PBEsol ΔSCF on HSE06 geometries gives the mean line of the regular O atoms inside the amorphous SiO2 in a stack of amorphous Al2O3 film on amorphous SiO2 (remark: one small model of the interface; includes this model's interface dipole) an O 1s BE vs. amorphous Al2O3 VBM (calibrated to one measured line) of 530.48 eV.
HSE06 ΔSCF on r2SCAN+rVV10 geometries predicts that bare tetragonal SrTiO3(001), SrO-ended (remark: its lab check passed, but had no case like this; the real surface's full reconstruction is left out) has a bulk-like O 1s binding energy at about 4 Å depth (vacuum-level reference, calibrated using one measured line) of 531.41 eV.
PBEsol ΔSCF on r2SCAN+rVV10 geometries gives an O atom (in C10H12HfLaO3; bonded to Hf and La; accepting an H bond from O) of the adsorbed product of the step Hf-O-H* + LaCp3 → Hf-O-La(C5H5)2* + CpH (earlier: HfCl4 binds at O-H and loses Cl as HCl, then H2O replaces the grafted group's Cl with OH, releasing HCl (three times)) on α-cristobalite SiO2(101) with 4.9 single silanols per nm² (coverage 0.61 per nm²) (remark: its lab check passed, but had no case like this; the product may have lower forms) an O 1s binding energy (referenced to the vacuum level of the adsorbate-free surface, calibrated to one measured line) of 535.68 eV and a XPS chemical shift of O 1s from the substrate component of -2.26 eV.
r2SCAN ΔSCF on r2SCAN+rVV10 geometries gives a surface O atom (bonded to 3 Hf, and to Zn of the adsorbate; 0.6 Å below the adsorbate-free surface's top heavy atom) beside intact adsorbed ZnEt2 on clean m-HfO2(-111) (0.76 nm⁻² coverage) (remark: its lab check passed, but had no case like this) an O 1s binding energy (referenced to the vacuum level of the adsorbate-free surface, calibrated to one measured line) of 535.18 eV, a XPS chemical shift of O 1s from the substrate component of -0.31 eV, an O 1s core-level shift excluding final-state screening, relative to the same line of the substrate of -0.25 eV and a relaxation contribution to the O 1s chemical shift with respect to the substrate peak of -0.06 eV.
r2SCAN ΔSCF on HSE06+D3(BJ) geometries predicts that the mean line of the regular O atoms inside the amorphous Al2O3 in a stack of a-Al2O3/1L-WSe2 heterostructure (remark: one small model of the interface) has a core-level O 1s binding energy (from the valence band maximum of monolayer WSe2, calibrated to one measured line) of 531.01 eV.
HSE06 ΔSCF on r2SCAN+rVV10 geometries predicts that a surface O atom (bonded to H and 2 Al, and to Al of the adsorbate; donating 2 H bonds to O; 0.2 Å above the adsorbate-free surface's top heavy atom) beside the adsorbed product of the step O-H* + AlMe3 → O-AlMe2* + CH4 on hydroxyl-terminated α-Al2O3(0001) at a bridging OH coverage of 15.3 nm⁻² (0.73 nm⁻² coverage) (remark: its lab check passed, but had no case like this; the product may have lower forms) has an O 1s binding energy (referenced to the vacuum level of the adsorbate-free surface, calibrated to one measured line) of 536.02 eV and a XPS chemical shift of O 1s from the substrate component of 1.87 eV.
PBEsol ΔSCF on r2SCAN+rVV10 geometries gives a surface O atom (bonded to 3 Ti, and to B of the adsorbate; level with the adsorbate-free surface's top heavy atom) beside intact adsorbed BF3 on (111) face of TiN with a full O adlayer, one-third H-capped, occupying the positions of the missing next N layer (1.08 nm⁻² coverage) (remark: its lab check passed, but had no case like this; an idealized termination) an O 1s BE (vs. E_F, one-point calibration to experiment) of 531.52 eV.
PBEsol ΔSCF on r2SCAN+rVV10 geometries gives a surface O atom (bonded to 3 Ru, and to Al of the adsorbate; 0.1 Å above the adsorbate-free surface's top heavy atom) beside intact adsorbed AlMe3 on Ru(0001) with one hcp-bound O atom per four top-layer Ru atoms (2×2 periodicity) (0.99 nm⁻² coverage) (remark: its lab check passed, but had no case like this; partly dissociated, with a bond stretched by over 18%; at best metastable, as a reacted form is lower) an O 1s BE (vs. E_F, one-point calibration to experiment) of 530.97 eV.
r2SCAN ΔSCF on r2SCAN+rVV10 geometries predicts that a surface O atom (bonded to 3 Ti, and to Hf of the adsorbate; 1.1 Å below the adsorbate-free surface's top heavy atom) beside the adsorbed product of the step Hf(NMe2)4 → Hf(NMe2)3* + NMe2* on bare (110) surface of rutile TiO2 (0.87 nm⁻² coverage) (remark: its lab check passed, but had no case like this; the product may have lower forms) has an O 1s binding energy (referenced to the vacuum level of the adsorbate-free surface, calibrated to one measured line) of 536.29 eV, a XPS chemical shift of O 1s from the substrate component of 0.23 eV, an O 1s core-level shift excluding final-state screening, relative to the same line of the substrate of 0.07 eV and a relaxation contribution to the O 1s chemical shift with respect to the substrate peak of 0.16 eV.
HSE06 ΔSCF on r2SCAN+rVV10 geometries gives an O atom (in OH; bonded to H, and to Si of the surface; accepting an H bond from O) of reacted H2O2 (split into 2 × OH (on Si)) on Si(100)-(2×1), with one OH and one H on each dimer, and every OH on the same side of the row (coverage 0.85 per nm²) (remark: other products may be lower) an O 1s binding energy (referenced to the vacuum level of the adsorbate-free surface, calibrated to one measured line) of 537.21 eV.
HSE06 ΔSCF on r2SCAN+rVV10 geometries predicts that a surface O atom (bonded to 2 H and 2 Zn; donating an H bond to F, donating an H bond to O; 0.1 Å below the adsorbate-free surface's top heavy atom) beside intact adsorbed MoF6 on amorphous InGaZnO4 surface at a coverage of 6.9 OH per nm² (0.86 nm⁻² coverage) (remark: its lab check passed, but had no case like this; one small patch, and a learned potential made the glass; the surface is metastable, as it has a lower form; at best metastable, as a reacted form is lower; a bond of the surface opens) has an O 1s binding energy (referenced to the vacuum level of the adsorbate-free surface, calibrated to one measured line) of 538.53 eV and a XPS chemical shift of O 1s from the substrate component of 3.99 eV.
PBEsol ΔSCF on r2SCAN+rVV10 geometries gives an O atom (bonded to H and C) of gaseous methanol (MeOH) (one molecule in free space) an O 1s binding energy (referenced to the vacuum level, calibrated to one measured line) of 539.18 eV and an O 1s binding energy shift relative to O bonded to 2 H in gas-phase H2O of -0.72 eV.